Q: What does PBE+U give for Co2InVO6 (No. 63)?
A: The cell length a is 8.115 Å, the b lattice parameter is 12.41 Å and the cell parameter along the c axis is 5.600 Å.

Q: What does PET-OMat-S (machine-learned potential) give for Zn3STe2 (P3m1)?
A: The frequency of the lowest Γ-point optical mode (negative values denote imaginary frequencies) is 37.21 cm⁻¹.

Q: What does GGA-PBEsol give for YAlN2 (No. 166)?
A: The formation energy from the elements is -1.42 eV atom⁻¹.

Q: What does MS2 give for a freestanding sheet of MoSe2?
A: The EA is 3.93 eV.